Calculated properties

* amorphous Ga-Zn oxide (Ga:Zn = 1:5), O atom (bonded to 1 Ga and 2 Zn at 1.79 to 1.95 Å), defect-free, quenched sample 7: HSE06 on r2SCAN geometries (remark: such values missed their lab check; a learned potential made the glass; the sign means little, as η is near 1) quadrupole coupling C_Q of ¹⁷O -3.94 MHz
* an extra Mg atom in amorphous Y2O3, Fermi level at mid-gap: HSE06 on r2SCAN geometries (remark: not checked against measurements; a learned potential made the glass) most stable charge state 2 e
* N$_{2}$H$_{4}$ over fluorinated β-Ga$_{2}$O$_{3}$(010) bearing F at 2.9 nm⁻² in terminal and 8.7 nm⁻² in bridging sites, non-dissociative adsorption, θ = 0.73 nm⁻²: r2SCAN+rVV10 (remark: the surface is metastable, as it has a lower form; a bond of the surface opens) shortest bond from adsorbate N to surface Ga 2.00 Å, shortest hydrogen bond (N-H···F, from the adsorbate's H to the acceptor) 2.17 Å, largest change in N-N bond length on adsorption 0.013 Å, largest change in N-H bond length on adsorption 0.009 Å
* hydroxylated α-cristobalite SiO$_{2}$(101) (single silanols, 4.9 OH/nm²), band of the bend of OH bonded to Si (mixed with the Si-O stretch of OH bonded to Si; motion of the slab's own bonds; 3 modes per cell) at the reacting site after the step O-SiMe3* + HfCl4 → O-HfCl3* + SiMe3Cl (earlier: SiMe3(NMe2) binds at O-H and loses NMe2 as HNMe2), A$_{cell}$ = 1.6 nm²: r2SCAN+rVV10 (remark: the product may have lower forms; less sure, as it couples to atoms that were held) share of the named motion in the band 62 %
* InGaZnO$_{4}$ with an amorphous structure, reaction Zn-O + NH3 → Zn-NH2 + H-O of one molecule with one Zn-O bond, at one 1.97 Å bond picked as typical, with the attacked Zn bonded to 5 O, and the leaving O to 1 Zn and 3 In at angles of 92°, 115° and 139° to the bond, before the molecule comes: r2SCAN+rVV10 (remark: a learned potential made the glass) Bader charge of the attacked Zn 1.34 e, Bader charge of the leaving O -1.27 e
* gallium zinc oxide (amorphous, 5 Ga per 1 Zn), O atom (bonded to 2 Ga and 1 Zn; 3.98 Å from the defect) at an O vacancy (charge +2; the missing O was bonded to 2 Ga and 1 Zn; nearest metals Zn at 2.2 Å, Ga at 2.4 Å, Ga at 2.9 Å, Zn at 3.3 Å and Ga at 3.3 Å): LAK on r2SCAN geometries (remark: such values missed their lab check; a learned potential made the glass; includes a lasting rearrangement of the glass) quadrupole coupling C_Q of ¹⁷O 4.29 MHz
* gaseous SiH2(PH3), name: dihydrido(phosphine)silicon: binary-encounter-Bethe (BEB) theory on Hartree-Fock orbitals with an ωB97M-V threshold (remark: this method missed its lab check) peak total electron-impact ionization cross section 9.66 Å²
* clean (110) face of SnO$_{2}$ in the tetragonal rutile structure, etch step *SnF + HF(g) → *SnF-F + H (on 1 O) (HF splitting its H-F bond; once the site has reacted with 1 HF), 1.29 nm² slab model: HSE06-D3(BJ)//r2SCAN+rVV10 (remark: sensitive to the slab's thickness) computed gap of the thin slab with its surface states (before the step) 2.42 eV, highest occupied level of the slab (before the step, relative to vacuum) -8.71 eV, lowest unoccupied level of the slab (before the step, relative to vacuum) -6.29 eV, computed gap of the thin slab with its surface states (at the transition state) 2.43 eV, computed gap of the thin slab with its surface states (with the products adsorbed) 2.40 eV
* bare RuO2(110), ordered monolayer of the sulfonic acid C4H10O3S (R-SO3H → RSO3* + H*, R = butyl, H* on a surface anion), 3.4 molecules per nm², 2 per cell: rev-vdW-DF2 (remark: not checked against measurements; r2SCAN+rVV10's magnetism here may be an artefact; without spin, though the layer may be magnetic) reaction energy per molecule (from the uncoated surface and the gas, negative if favourable) -2.81 eV, reaction energy per area (from the uncoated surface and the gas, negative if favourable) -9.6 eV/nm²
* palladium silicide (P-62m), Nb replacing Pd (NbPd), most stable of the symmetry-inequivalent sites, chemical-potential limits from the pure elements or the onset of spontaneous vacancies, other compounds neglected: PBEsol on r2SCAN geometries (remark: not checked against measurements) solution energy (Pd-rich, Nb from bulk Nb) 0.98 eV, solution energy (Si-rich, Nb from bulk Nb) -0.17 eV
* zinc-blende InP (F-43m), interstitial P, charge +3, atom: P with 4 P at 2.36 to 2.38 Å, part of the defect: r2SCAN meta-GGA Bader charge of P (ground state) 0.11 e, change in the Bader charge of P (from the perfect crystal) 0.93 e
* silicon-I, complex formed by a substitutional Pt atom and a substitutional Se atom (PtSi–SeSi), total magnetic moment 0 μB for q = +2 and 1 μB for q = +1: DD-r2SCAN (remark: such barriers missed their lab check, and real ones can be far lower) Marcus capture barrier (electron capture at charge +2) 1.16 eV, classical capture barrier from the configuration-coordinate curves (hole capture at charge +1) 0.04 eV, Marcus capture barrier (hole capture at charge +1) 0.04 eV
* amorphous HfO2 on amorphous InGaZn4O7, O vacancy (charge +2; 5.5 Å into the amorphous InGaZn4O7 from the interface; nearest its centre are Zn at 2.2 Å, In at 2.4 Å and O at 2.5 Å) in a stack: PBEsol on HSE06 geometries (remark: atoms' shifts narrowly missed their lab check; one small model of the interface; includes a wider rearrangement of the stack) initial-state Zn 2p binding-energy shift caused by the defect (one atom 3.4 Å from the defect's centre, the higher in value of 2 sorts there) 0.54 eV, initial-state O 1s binding-energy shift caused by the defect (one atom 3.5 Å from the defect's centre, the lower in value of 2 sorts there) 0.13 eV, initial-state O 1s binding-energy shift caused by the defect (mean over 2 atoms 3.5 Å from the defect's centre, the higher in value of 2 sorts there) 0.39 eV, initial-state O 1s binding-energy shift caused by the defect (one atom 3.6 Å from the defect's centre) 0.75 eV
* aqueous cleavage of the Si-O bond of Si(CH3)2-O in the ring Si(CH3)2O(SiH2O)3 (a cluster model of a low-k organosilicate) by HF with H3O⁺, direct mechanism with no adduct intermediate, 3 additional explicit waters, preformed etchant complex at 1 mol/L: ωB97M-V/SMD//B3LYP-D4 (remark: this method missed its lab check) Gibbs energy barrier at 25 °C (largest rise from the reactants or any minimum reached first) 87.5 kJ/mol, log10 of the Eyring rate per bond in s⁻¹ (25 °C, 1 mol/L of preassociated etchant) -2.5
* TaN (P-6m2), Cl trapped at a vacancy of N: r2SCAN+rVV10 on rescaled r2SCAN geometries (remark: not checked against measurements; the small cell strains the interstitial, raising its energy) log10 of the vacancies per host atom needed to trap half of the Cl (100 °C) -117.1, log10 of the vacancies per host atom needed to trap half of the Cl (400 °C) -64.7, log10 of the vacancies per host atom needed to trap half of the Cl (800 °C) -40.4
* rearranged amorphous Si$_{3}$N$_{4}$ with NH$_{2}$ and NH, then modified by adding 3.4 HCl per nm², recoil ejection of NH3 from the surface, 4.206 eV center-of-mass recoil of NH$_{3}$ along the outward normal, with its N atom 2.00 Å below the highest atom and 1 N-Si bond to the substrate, cell area 1.16 nm², T = 0 K, one trajectory: r2SCAN molecular dynamics (remark: may be off, as the trajectory didn't conserve energy well; a learned potential made the glass) magnetic moment within the NH3's atomic spheres (at 8.12 fs) 0.00 μB, magnetic moment within the NH3's atomic spheres (at 18.6 fs) 0.00 μB, magnetic moment within the NH3's atomic spheres (at 32.1 fs) 0.00 μB, magnetic moment within the NH3's atomic spheres (at 50.1 fs) 0.00 μB, magnetic moment within the NH3's atomic spheres (at 74.02 fs) 0.00 μB, magnetic moment within the NH3's atomic spheres (at 98.02 fs) 0.00 μB
* 2H-aluminum nitride, complex formed by C replacing N and Ti replacing Al (CN–TiAl), charge -1, spin 1/2, about Cs symmetry, nucleus: Al with 4 N at 1.85 to 1.90 Å, 3.14 Å from the atom with the most spin, mean of 2 alike: PBEsol on HSE06 geometries net spin on the atom (in its Voronoi cell) 0.007 electrons
* the aqueous cleavage of the Si-O bond of Si(CH3)(OH)2-OH (a cluster model of a low-k organosilicate) by OH⁻, 3 further explicit waters, etchant at 1 mol/L, associative path: DLPNO-CCSD(T)/CBS//B3LYP-D4 plus ωB97M-V/SMD solvation (remark: this method missed its lab check) Gibbs energy barrier at 25 °C (largest rise from the reactants or any minimum reached first) 52.3 kJ/mol, log10 of the Eyring rate per bond in s⁻¹ (25 °C, 1 mol/L of etchant) 3.6
* the reaction cyclo[CCCHCHCHCH]* → CCHCHCHCHC* on Si-terminated Mo5Si3(110): r2SCAN+rVV10//rev-vdW-DF2 (remark: the same calculation in rev-vdW-DF2 missed its lab check) activation barrier from the adsorbed reactant 1.71 eV
* iridium oxide (P4$_{2}$/mnm), bound C–vacancy pair, with the vacancy on the O site,, 3 Ir and 1 O around the carbon atom: PBEsol on rescaled r2SCAN geometries (remark: not checked against measurements) binding energy of interstitial C to the vacancy (positive if they attract, without zero-point energy) 4.33 eV, binding energy of interstitial C to the vacancy (positive if they attract, with zero-point energy from r2SCAN) 4.35 eV
* gaseous MgCp(OtBu), name: (tert-butoxo)(cyclopentadienyl)magnesium: binary-encounter-Bethe (BEB) theory on Hartree-Fock orbitals with an ωB97M-V threshold (remark: not checked against measurements) total electron-impact ionization cross section at 10 eV 0.674 Å², total electron-impact ionization cross section at 12 eV 1.95 Å², total electron-impact ionization cross section at 15 eV 4.20 Å², total electron-impact ionization cross section at 20 eV 9.64 Å², total electron-impact ionization cross section at 30 eV 17.7 Å², total electron-impact ionization cross section at 50 eV 24.5 Å²
* interstitially incorporated Ca in amorphous Si$_{2}$N$_{2}$O, average of the lowest-energy sites of the cells: DD-PBE0 on r2SCAN geometries (remark: not checked against measurements; a learned potential made the glass; the guest binds to a flaw of the glass in some cells; a charge between them is left out, as it didn't stay on the guest) transition level above valence band (+2/0) 2.74 eV
* Re on Ta's site in amorphous Ta50N32O18, mean over sites: RPBE on r2SCAN geometries (remark: not checked against measurements; a learned potential made the glass; sites were chosen for an easy hop of the host's atom) barrier to hop into a neighbouring Ta vacancy 1.97 eV
* breaking of the Sc-N bond in a cluster model of ScN, ScCl$_{2}$(H$_{2}$O)-NHSc(OH)$_{2}$(H$_{2}$O), on reaction with HF$_{2}$⁻ in the aqueous phase, pathway with the entering group first bound to the metal, at 1 M etchant with 3 more explicit waters: ωB97M-V/SMD//B3LYP-D4 (remark: this method missed its lab check; no saddle was found, so a constrained structure stands in for it; includes the metal's uptake of water; the metal may hold too few waters; forms with a further bridge, which can be much lower, were left out) electronic energy of the third transition state relative to the separated reactants (Sc-N breaks and H transfer) -190.1 kJ/mol
* a-InGaZnO (In:Ga:Zn = 5:1:6), O atom (bonded to 1 In and 2 Zn; 3.83 Å from the defect) at an O vacancy (charge 0; the missing O was bonded to 1 In and 3 Zn; nearest metals In at 1.8 Å, Zn at 1.9 Å, Zn at 2.1 Å, Zn at 2.7 Å and Zn at 3.7 Å): r2SCAN meta-GGA (remark: not checked against measurements; a learned potential made the glass; with the core hole its sign may differ) initial-state O 1s binding-energy shift (relative to its element's mean in the defect-free film) -0.42 eV, initial-state O 1s binding-energy shift (relative to the same atom without the defect) -0.10 eV
* zinc-blende ZnS (F-43m), Ba replacing Zn (BaZn): HSE06 hybrid DFT (remark: a charge may not be stable) highest stable charge 2 e
* aminated (001) surface of monoclinic HfO$_{2}$ with 3.8 bridging NH$_{2}$ and 3.8 bridging OH groups per nm², surface Hf atom (bonded to 6 O; 1.7 Å below the adsorbate-free surface's top heavy atom) beside intact adsorbed O3, adsorbed at a surface density of 0.95 × 10¹⁴ per cm²: r2SCAN on r2SCAN+rVV10 geometries (remark: the surface is metastable, as it has a lower form; at best metastable, as a reacted form is lower; a bond of the surface opens) Bader charge of Hf (ground state) 2.61 e, Bader charge of Hf (with the core hole, counting its charge) 2.74 e
* titanium disilicide (Fddd), interstitial Be (Be$_{i}$) diffusion, c > b > a: r2SCAN meta-GGA (remark: not checked against measurements) migration barrier (along [110]) 1.38 eV, migration barrier (in all three dimensions) 1.67 eV, solution energy at the highest saddle (against bulk Be) 2.28 eV
* intermediate in the aqueous oxidation of the Si-H bond of Si(GeH3)(SiH3)2-H (a cluster model of SiGe) by H2O2, 3 further explicit waters, etchant at 1 mol/L, multistep oxidation; at this point: adduct: B3LYP-D4/C-PCM Si-H distance (bond to the leaving group) 1.493 Å, Si-O distance (new bond) 1.946 Å, angle between the new bond and the bond to the leaving group 88 degrees
* bare W(110), N atom (in C4H12N2Ti; bonded to 2 C and Ti) of the adsorbed product of the step Ti(NMe2)3* → Ti(NMe2)2* + NMe2* (earlier: Ti(NMe2)4 dissociates at its bond to NMe2), coverage 0.88 per nm²: r2SCAN ΔSCF on r2SCAN+rVV10 geometries (remark: its lab check passed, but had no case like this; the product may have lower forms; the hole is probably overscreened in this small cell) core-level N 1s binding energy (from the Fermi level, calibrated to one measured line) 397.74 eV
* indium gallium oxide (amorphous, 2 In per 1 Ga), O atom (bonded to 2 In and 1 Ga at 1.84 to 2.10 Å), quenched sample no. 4, free of defects: HSE06 on r2SCAN geometries (remark: such values missed their lab check; a learned potential made the glass) quadrupole coupling C_Q of ¹⁷O 6.34 MHz
* reaction Ru(dmbd)(CO)3* → Ru(CH3C(CH2)C(CH2)CH2)(CO)3* + H* on Ru(10-15), dmbd: 2,3-dimethylbutadiene: rev-vdW-DF2 (remark: this method missed its lab check; it probably has a faster way to split) activation barrier from the adsorbed reactant 0.42 eV, energy of the transition state relative to the gas-phase reactant -4.43 eV